First-principles data

crystal & symmetry & system & method & remark & result & observed \\
\hline
PrThPd6 & Fm-3m, #225 & - & r²SCAN & - & smallest eigenvalue of the plasma frequency tensor 4.28 eV; intermediate-to-maximum principal plasma frequency ratio 1; planar-surface αs 52 %; daylight transmittance at a film thickness of 10 nm 17 %; quasi-static Q_LSPR (−ε1/ε2) at 633 nm 0.00; reflectivity R(λ = 633 nm) 51 % & - \\
MgGa2SnN4 & Pmn2_1, #31 & wavelength: 248 & HSE06 with independent particles, at long wavelengths & - & long-wavelength refractive index (HSE06-IPA) 2.21; static birefringence Δn (HSE06, IPA) 0.025 & - \\
half-Heusler YPtBi & - & gap: HSE06 & r2SCAN, with independent particles & - & film thickness required to reach an optical density of 3 at 193 nm 41 nm; optical constant n of the film at a wavelength of 193 nm 1.68; film k at 193 nm 2.59 & - \\
Ni2MnGa & I4/mmm & - & r²SCAN & - & calculated density 8.38 g/cm³; E_hull (compound itself excluded from the hull) -38 meV atom⁻¹; energy of cohesion 4.23 eV per atom; electronic DOS g(EF) 0.35 per eV per atom & Ni2MnGa (cubic austenite, Fm-3m): density 8.1 g/cm³ (single crystal, composition close to stoichiometric) \\
Ca3SnTe4 & P4/mmm & temperature: 300 & PBEsol & - & PBEsol phonon thermal conductivity in the c direction at 300 K from the Boltzmann transport equation 3.47 W/mK & - \\
Ca2CoIn8 & P4/mmm, #123 & - & r²SCAN & - & calculated density 6.78 g/cm³; E_hull (compound itself excluded from the hull) 33 meV atom⁻¹; energy of cohesion 2.85 eV per atom; electronic DOS g(EF) 0.38 per eV per atom & - \\
MgV4O10 & P-1, #2 & - & Boltzmann equation in r2SCAN+U & without scattering by spins & lattice thermal conductivity anisotropy κ_max/κ_min at 300 K (r2SCAN+U, BTE) 1.52; lattice thermal conductivity κl along the lowest-conductivity direction, calculated with r²SCAN+U at 300 K 7.00 W/mK; orientation-averaged phonon thermal conductivity at T = 300 K from r²SCAN+U Boltzmann transport calculations 9.01 W/mK & - \\
Bi2TeSe2 & Pnma, #62 & - & r2SCAN+rVV10 & - & calculated density 7.63 g/cm³; E_hull (compound itself excluded from the hull) 40 meV atom⁻¹; energy of cohesion 2.93 eV per atom & Bi2TeSe2 (tetradymite structure, R-3m): density 7.94 g/cm³ (from X-ray cell) \\
Cd2SiS4 & I-4, #82 & temperature: 600, bands: hse06, carriers: holes, doping: 19 & perturbation theory (r2SCAN) & - & ε∞ (AMSET input) 5.4 & - \\
Ca2V3O8 & C2/m, #12 & - & Boltzmann equation in r2SCAN+U & - & relative contribution of phonon coherences to the lattice thermal conductivity at 300 K (BTE, r2SCAN+U) 10.06 %; r2SCAN+U BTE mode-averaged phonon linewidth normalized by frequency at 300 K 3.50 % & - \\
NdBiAl2O6 & R3, #146 & (11-23) slab & r2SCAN+rVV10 & - & surface energy σ 1.6 J/m2 & - \\
Ag3Ga(PO4)2 & C2/m, #12 & - & HSE06, on the structure from r2SCAN & - & optical dielectric constant ε∞ calculated with HSE06 3.48 & - \\
rock-salt SnSb & - & - & r²SCAN & - & total magnetic moment per atom 0.0 Bohr magnetons per atom & - \\
Fe3Se8 & R-3 & - & r²SCAN & - & volume per atom 21 Å³ per atom & - \\
HfVO4 & P2/c, #13 & - & r²SCAN & - & computed band gap Eg 0.7 eV & - \\
Sr2Cu15Zn2 & R-3m, #166 & - & r²SCAN & - & volume per atom 14 Å³ per atom & - \\
LuAsO4 & I4_1/amd, #141 & - & Boltzmann equation in r2SCAN & - & wave-like tunneling fraction of the lattice thermal conductivity at 300 K from the Boltzmann transport equation with r2SCAN 2.95 %; lattice thermal conductivity anisotropy κ_max/κ_min at 300 K (r2SCAN) 1.27; lowest directional κL at 300 K (r2SCAN) 9.76 W/mK; mode-averaged phonon linewidth normalized by frequency at 300 K with the r2SCAN meta-GGA 1.4 %; average lattice thermal conductivity at 300 K from the Boltzmann transport equation with r2SCAN 10.65 W/mK & - \\
ZrReSi & P-62m, #189 & - & r²SCAN & - & volume per atom 16 Å³ per atom & - \\
VTe5 & Cmcm, #63 & - & r2SCAN+rVV10 & - & volume-normalized absorption cross-section of a small spherical particle in water, averaged over λ = 400–700 nm 14.5 μm² per μm³ & - \\
LaRhAl6 & P4/mmm & - & r2SCAN+rVV10 & - & total magnetic moment per atom 0.0 Bohr magnetons per atom & - \\
GeVO4 & Cmmm, #65 & - & r2SCAN+U & - & total magnetic moment per atom 0.0 Bohr magnetons per atom & - \\
K2NaMoF6 & Fm-3m & (100) surface & r2SCAN+U & - & surface energy σ 0.4 J/m2 & - \\
Ti2BC & Cmcm, #63 & - & r²SCAN & - & phonon-limited resistivity along the most conductive direction at 300 K 14.77 μΩ-cm & - \\
TiB & Pnma & - & phonons alone in r2SCAN, at 300 K & - & electron MFP at 300 K from r²SCAN 7.3 nm & - \\
MnHfI6 & P-31c & - & r2SCAN+rVV10 & - & total magnetic moment per atom 0.0 Bohr magnetons per atom & - \\
Sc2AlSi & Amm2, #38 & - & r²SCAN & - & total magnetic moment per atom 0.0 Bohr magnetons per atom & - \\
Zr2Be2Zn & P4/mbm, #127 & spin-orbit: if heavy & r²SCAN & - & phonon-limited resistivity along the most conductive direction at 300 K 64.11 μΩ-cm; maximum-to-minimum directional resistivity ratio 1.62; ρph(77 K) from Ziman's formula (r2SCAN, with any SOC correction) 12.58 μΩ-cm; d ln ρe-ph/dT at T = 300 K (r2SCAN, SOC-corrected where applicable) 0.390 % per K; Drude momentum relaxation time of electrons at 300 K in r2SCAN, with any spin-orbit coupling correction included 17.7 fs; unscreened plasma frequency (r2SCAN, spin-orbit corrected where applicable) 1.79 eV & - \\
BaSrPb2O6 & Fm-3m, #225 & - & r²SCAN & - & volume per atom 15 Å³ per atom & - \\
hcp Ag & - & (10-11) slab & r²SCAN & - & surface energy σ 1.0 J/m2 & Ag (Fm-3m): mean surface energy 1.14 J/m² (crystal-vapor) \\
Cr4ZnGaC2 & P-6m2, #187 & - & r²SCAN & - & ΔEf 0.0 eV per atom & - \\
Ti4TaC4 & I4/m, #87 & - & anisotropic Eliashberg theory in r2SCAN & - & anisotropic Eliashberg Tc (r2SCAN) 1.8 K & - \\
PbAl2O(BO3)2 & R32, #155 & - & r²SCAN & - & volume per atom 14 Å³ per atom & - \\